Computed values

amorphous indium gallium zinc oxide (In:Ga:Zn = 1:2:1 in atomic ratio) with interstitial chlorine | HISS (remark: a learned potential made the glass; not checked against measurements; a lower hop is often missed; one hop doesn't show how mobile it is) | σ_site of the lowest single-jump barrier for Cl migration, charge -1: 1.02 eV